crystal  space group  case  functional  result  experimental value
hexagonal tantalum disilicide  -  -  r2SCAN meta-GGA  phonon-limited basal-plane resistivity at 300 K 38.02 μΩ-cm; e-ph resistivity at 300 K (I ∥ c) 21.00 μΩ-cm; electron-phonon coupling parameter 0.389; electron mean free path (EMFP) at 300 K 8.253 nm  resistivity 40.1 μΩ cm (CrSi2 type, single crystal, in the basal plane, 298 K), resistivity 20.2 μΩ cm (single crystal, along c, 293 K)
ScNiZn4  P-6m2  -  r2SCAN meta-GGA  phonon-limited basal-plane resistivity at 300 K 45.48 μΩ-cm; e-ph resistivity at 300 K (I ∥ c) 23.40 μΩ-cm; electron-phonon coupling parameter 0.643; electron mean free path (EMFP) at 300 K 4.921 nm  -
Ta4AlC2As  P-6m2  -  r2SCAN meta-GGA  phonon-limited basal-plane resistivity at 300 K 15.56 μΩ-cm; e-ph resistivity at 300 K (I ∥ c) 87.76 μΩ-cm; electron-phonon coupling parameter 0.415; electron mean free path (EMFP) at 300 K 7.513 nm  -
CoNi2Al3  P-3m1  -  r2SCAN meta-GGA  phonon-limited basal-plane resistivity at 300 K 9.244 μΩ-cm; e-ph resistivity at 300 K (I ∥ c) 9.479 μΩ-cm; electron-phonon coupling parameter 0.324; electron mean free path (EMFP) at 300 K 15.49 nm  -
Mo4CuGa  I422  on the lattice of Ta4CuGa  DFT (PBEsol)  phonon-limited basal-plane resistivity at 300 K 144.4 μΩ-cm; e-ph resistivity at 300 K (I ∥ c) 86.11 μΩ-cm; electron-phonon coupling parameter 0.667; electron mean free path (EMFP) at 300 K 1.968 nm  -
TiZn  P4/mmm  -  DFT (PBEsol)  phonon-limited basal-plane resistivity at 300 K 16.23 μΩ-cm; e-ph resistivity at 300 K (I ∥ c) 28.01 μΩ-cm; electron-phonon coupling parameter 0.403; electron mean free path (EMFP) at 300 K 4.724 nm  -
Ti2 W5  R-3m, rhombohedral  -  r2SCAN meta-GGA  phonon-limited basal-plane resistivity at 300 K 12.53 μΩ-cm; e-ph resistivity at 300 K (I ∥ c) 13.63 μΩ-cm; electron-phonon coupling parameter 0.366; electron mean free path (EMFP) at 300 K 7.186 nm  -
Al1 C2 Ta2 Ti1  P6_3/mmc, hexagonal  on the lattice of TiMo2AlC2  DFT (PBEsol)  phonon-limited basal-plane resistivity at 300 K 12.72 μΩ-cm; e-ph resistivity at 300 K (I ∥ c) 47.10 μΩ-cm; electron-phonon coupling parameter 0.251; electron mean free path (EMFP) at 300 K 11.37 nm  -
C1 N4 Ta3 Zr2  P3m1, trigonal  on the lattice of Ta3Nb2CN4  r2SCAN meta-GGA  phonon-limited basal-plane resistivity at 300 K 29.13 μΩ-cm; electron-phonon coupling parameter 0.543; electron mean free path (EMFP) at 300 K 3.693 nm  -
MgLaPdSi2  I-4m2  -  r2SCAN meta-GGA  phonon-limited basal-plane resistivity at 300 K 15.48 μΩ-cm; e-ph resistivity at 300 K (I ∥ c) 20.37 μΩ-cm; electron-phonon coupling parameter 0.227; electron mean free path (EMFP) at 300 K 13.95 nm  -
Se1 Zr2  P4/nmm, tetragonal  -  r2SCAN meta-GGA  phonon-limited basal-plane resistivity at 300 K 58.81 μΩ-cm; e-ph resistivity at 300 K (I ∥ c) 212.9 μΩ-cm; electron-phonon coupling parameter 0.675; electron mean free path (EMFP) at 300 K 4.706 nm  -
Pt3 Rh1  P6_3/mmc, hexagonal  -  DFT (PBEsol)  phonon-limited basal-plane resistivity at 300 K 22.44 μΩ-cm; e-ph resistivity at 300 K (I ∥ c) 24.31 μΩ-cm; electron-phonon coupling parameter 0.849; electron mean free path (EMFP) at 300 K 2.394 nm  -